DFT results

YTiRh$_{2}$ (P4/mmm) was studied in r2SCAN, where its ε″ (interband, 0.5 eV) equals 42, its ε″ (interband, 0.75 eV) equals 39, its ε″ (interband, 1 eV) equals 39, its ε″ (interband, 1.25 eV) equals 25, its ε″ (interband, 1.5 eV) equals 21 and its ε″ (interband, 2 eV) equals 17.

SrAg$_{8}$In$_{4}$ (I4/mmm) was studied in r2SCAN, where its ε″ (interband, 3 eV) equals 6.7 and its ε″ (interband, 5 eV) equals 4.2.

YbTaRu$_{2}$ (P4/mmm) was studied in r2SCAN, where its ε″ (interband, 3 eV) equals 18 and its ε″ (interband, 5 eV) equals 14.

MgPd$_{3}$Ga (Cmcm) was studied in r2SCAN, where its ε″ (interband, 0.5 eV) equals 63, its ε″ (interband, 0.75 eV) equals 29, its ε″ (interband, 1 eV) equals 19, its ε″ (interband, 1.25 eV) equals 15, its ε″ (interband, 1.5 eV) equals 11 and its ε″ (interband, 2 eV) equals 7.8.

Within r2SCAN, Mg$_{6}$Zn$_{5}$In (P2/m) is found to have an ε″ (interband, 3 eV) of 7.3 and an ε″ (interband, 5 eV) of 1.2.

BaCo2N2 (I4/mcm) was studied in r2SCAN, where its ε″ (interband, 3 eV) equals 9.0 and its ε″ (interband, 5 eV) equals 4.0.

Ir$_{5}$Zn (P4/mmm) was studied in r2SCAN, where its ε″ (interband, 3 eV) equals 18 and its ε″ (interband, 5 eV) equals 6.7.

Ti$_{3}$InH (Pm-3m) was studied in r2SCAN, where its ε″ (interband, 0.5 eV) equals 73, its ε″ (interband, 0.75 eV) equals 45, its ε″ (interband, 1 eV) equals 38, its ε″ (interband, 1.25 eV) equals 32, its ε″ (interband, 1.5 eV) equals 29 and its ε″ (interband, 2 eV) equals 21.

WPd2Pt (P4mm) was studied in r2SCAN, where its ε″ (interband, 0.5 eV) equals 74, its ε″ (interband, 0.75 eV) equals 46, its ε″ (interband, 1 eV) equals 38, its ε″ (interband, 1.25 eV) equals 38, its ε″ (interband, 1.5 eV) equals 32 and its ε″ (interband, 2 eV) equals 25.

Within r2SCAN, ZrNiGa (P-62m) is found to have an ε″ (interband, 3 eV) of 18 and an ε″ (interband, 5 eV) of 10.

Within r2SCAN+rVV10, RbGa$_{2}$Bi$_{2}$ (I4/mmm) is found to have an ε″ (interband, 3 eV) of 9.5 and an ε″ (interband, 5 eV) of 9.0.

ZrZnIn (C2/m) was studied in r2SCAN, where its ε″ (interband, 0.5 eV) equals 41, its ε″ (interband, 0.75 eV) equals 37, its ε″ (interband, 1 eV) equals 22, its ε″ (interband, 1.25 eV) equals 20, its ε″ (interband, 1.5 eV) equals 22 and its ε″ (interband, 2 eV) equals 16.

Y$_{2}$RhGa (P2$_{1}$/m) was studied in r2SCAN, where its ε″ (interband, 0.5 eV) equals 63, its ε″ (interband, 0.75 eV) equals 50, its ε″ (interband, 1 eV) equals 39, its ε″ (interband, 1.25 eV) equals 26, its ε″ (interband, 1.5 eV) equals 17 and its ε″ (interband, 2 eV) equals 15.

Within r2SCAN, GdFe$_{4}$B (P6/mmm) is found to have an ε″ (interband, 0.5 eV) of 68, an ε″ (interband, 0.75 eV) of 41, an ε″ (interband, 1 eV) of 29, an ε″ (interband, 1.25 eV) of 26, an ε″ (interband, 1.5 eV) of 30 and an ε″ (interband, 2 eV) of 24.

Within r2SCAN, Fe3Pt (R-3m) is found to have an ε″ (interband, 3 eV) of 13 and an ε″ (interband, 5 eV) of 6.0.

Ca$_{3}$AuGa$_{3}$Ge$_{2}$ (P-62m) was studied in r2SCAN, where its ε″ (interband, 0.5 eV) equals 6.8, its ε″ (interband, 0.75 eV) equals 9.3, its ε″ (interband, 1 eV) equals 18, its ε″ (interband, 1.25 eV) equals 31, its ε″ (interband, 1.5 eV) equals 35 and its ε″ (interband, 2 eV) equals 32.

Within r2SCAN, Mg2Pd3Si2 (R3m) is found to have an ε″ (interband, 3 eV) of 4.8 and an ε″ (interband, 5 eV) of 8.1.

Nb$_{8}$Ga (Fmmm) was studied in r2SCAN, where its ε″ (interband, 3 eV) equals 15 and its ε″ (interband, 5 eV) equals 15.

Rh$_{4}$PdPt$_{5}$ (P4/mmm) was studied in r2SCAN, where its ε″ (interband, 0.5 eV) equals 250, its ε″ (interband, 0.75 eV) equals 102, its ε″ (interband, 1 eV) equals 58, its ε″ (interband, 1.25 eV) equals 42, its ε″ (interband, 1.5 eV) equals 34 and its ε″ (interband, 2 eV) equals 24.

Within r2SCAN, Mg$_{3}$Ag$_{4}$ (I4/mmm) is found to have an ε″ (interband, 3 eV) of 3.0 and an ε″ (interband, 5 eV) of 2.6.

Ba3Sr2Au4Zn2 (P-3m1) was studied in r2SCAN+rVV10, where its ε″ (interband, 0.5 eV) equals 56, its ε″ (interband, 0.75 eV) equals 40, its ε″ (interband, 1 eV) equals 32, its ε″ (interband, 1.25 eV) equals 27, its ε″ (interband, 1.5 eV) equals 18 and its ε″ (interband, 2 eV) equals 8.2.

Ta$_{3}$Rh$_{2}$Ir (P4/mmm) was studied in r2SCAN, where its ε″ (interband, 3 eV) equals 23 and its ε″ (interband, 5 eV) equals 13.

Ta$_{2}$Nb (I4/mmm) was studied in r2SCAN, where its ε″ (interband, 0.5 eV) equals 27, its ε″ (interband, 0.75 eV) equals 9.3, its ε″ (interband, 1 eV) equals 7.4, its ε″ (interband, 1.25 eV) equals 8.5, its ε″ (interband, 1.5 eV) equals 8.6 and its ε″ (interband, 2 eV) equals 8.0.

ScCu$_{4}$ (I4/m) was studied in r2SCAN, where its ε″ (interband, 0.5 eV) equals 13, its ε″ (interband, 0.75 eV) equals 11, its ε″ (interband, 1 eV) equals 14, its ε″ (interband, 1.25 eV) equals 26, its ε″ (interband, 1.5 eV) equals 37 and its ε″ (interband, 2 eV) equals 25.